formula  space group  case  theory  remark  result
amorphous In-Ga-Zn-O (In:Ga:Zn = 1:1:4)  -  O atom (neighbours Ga at 1.92 Å (which has 4 O), Zn at 1.94 Å (4 O), Zn at 1.99 Å (4 O), Zn at 2.06 Å (4 O); 2.96 Å from the defect) at interstitial H (charge -1; as H on metal; nearest metals Zn at 1.7 Å, In at 2.0 Å, Zn at 2.4 Å, Zn at 3.1 Å and Ga at 3.3 Å)  r²SCAN ΔSCF  not checked against measurements; a learned potential made the glass; usually not the lowest form at this charge; without the cell's charged background, about 0.2 eV higher per unit of positive charge  O 1s XPS binding energy shift vs. the mean over O atoms in the defect-free film 0.33 eV
N$_2$O on the bare NiAl(110) surface  -  coverage 1.08 per nm², reacted: split into N2 (on Ni) and O (on Al and Ni), 1 N-O bond opened  rev-vdW-DF2  the same calculation in r2SCAN+rVV10 missed its lab check; other products may be lower  reactive adsorption energy from the gas (negative if exothermic) -3.73 eV
gaseous ZrHF  -  name: fluorohydridozirconium  r²SCAN-D4//ωB97X-D3(BJ)  not checked against measurements  vertical ionisation energy (VIE) 7.26 eV; adiabatic IP 7.13 eV; VEA 0.71 eV; adiabatic EA 0.75 eV; VDE of the anion 0.78 eV
α-Al2O3  R-3c  Se on O's site, neutral  GGA-PBEsol  -  on-site spring constant k$_{min}$ of selenium in the most compliant direction 12.0 eV/Å²; on-site IFC of Se (intermediate axis) 29.8 eV/Å²; on-site spring constant k$_{max}$ of selenium in the direction of greatest stiffness 41.3 eV/Å²
4H-SiC (space group P6₃mc) in which P replaces 6.25% of the Si atoms (3.0×10²¹ cm⁻³)  -  ordered neutral k-site dopants, 4 C neighbors, undoped-host lattice (r2SCAN), site sym. 3m, w/o SOC  HSE06 on r²SCAN geometries  this method missed its lab check; another form is close in energy, and other methods may prefer it  theoretical bandgap shift of the undoped host with the same number of added electrons and a uniform compensating background -0.092 eV; electron effective mass from the plasma frequency (undoped host in jellium, same n) 0.482 m_e; Drude plasma frequency of the pristine host with the same electron concentration and a uniform compensating background 2.94 eV
Ca and Ti co-doped wurtzite GaN (4.17% and 4.17% of cation sites, respectively)  -  stress-free, single Ga$_{44}$Ca$_2$Ti$_2$N$_{48}$ special quasirandom structure, collective polarization reversal through the hexagonal-BN-like intermediate  r²SCAN  not checked against measurements  activation barrier for ferroelectric switching 428.8 meV per formula unit; energy of the polarization-reversed state with respect to the starting state, for a fixed dopant arrangement 2.6 meV per formula unit; ½ΔP on switching, c-axis component 130.7 μC/cm²
hydroxylated monoclinic HfO2(-111), with 2.3 terminal OH and 2.3 bridging OH per nm²  -  Si atom (in C5H13O2Si; bonded to 2 O and C, and to 2 O of the surface) of the adsorbed product of the step O-H* + Si(nPr)(OMe)3 → O-Si(nPr)(OMe)2* + MeOH, coverage 0.76 per nm²  HSE06 ΔSCF on r²SCAN+rVV10 geometries  its lab check passed, but had no case like this; the product may have lower forms  Si 2p3/2 binding energy (referenced to the vacuum level of the adsorbate-free surface, calibrated to one measured line) 106.85 eV
CuAl2  I4/mcm  Ta on Cu's site, rich limits set by the pure elements or spontaneous vacancies, ignoring other compounds  optB86b-vdW on r²SCAN geometries  not checked against measurements  solution energy of Ta under Cu-rich conditions, relative to bulk Ta 1.88 eV; solution energy of Ta under Al-rich conditions, relative to bulk Ta 1.40 eV
reaction Ti(CH3CH(CH3)O)4(g) + 3 Al(C2H5)3(g) → Al3Ti(s) + 4 CH3C(CH3)O(g) + 9 C2H4(g) + 13/2 H2(g)  -  -  rev-vdW-DF2  this method missed its lab check, putting depositions too far uphill  ZPE-uncorrected reaction energy (electronic energies only) 13.59 eV; free energy change of the reaction at 200 °C, 1 bar of each gas 1.57 eV; free energy change of the reaction at 300 °C, 1 bar of each gas -0.53 eV; free energy change of the reaction at 400 °C, 1 bar of each gas -2.61 eV
gas-phase dissociative electron attachment e⁻ + SiMe2Br → SiMeBr + CH3⁻  -  -  B2GP-PLYP-D3(BJ)//ωB97X-D3(BJ)  not checked against measurements  thermochemical threshold at 0 K 2.45 eV
copper  Fm-3m, no. 225  point defect V$_{Cu}$, supercell size increased to 256 sites  r²SCAN  this method missed its lab check on diffusion in compounds, but not in pure metals  migration barrier 0.81 eV
carbon on Si sites in the tetragonal WSi$_2$(110) / Ti-terminated TiN(111) coincidence interface  -  site of lowest segregation energy, one solute atom per 0.71 nm², near-coincidence match of 4:9 surface cells, in-plane rotation 0.2°, misfit accommodated by straining TiN 1.2% and 0.4%  r²SCAN  an idealized interface, with no sites tried inside the TiN  shortest C-Si distance from the solute 1.88 angstrom; shortest C-Ti distance from the solute 2.18 angstrom; shortest C-W distance from the solute 2.39 angstrom; Bader charge of solute C -1.99 e; C solute Voronoi volume 12.4 Å3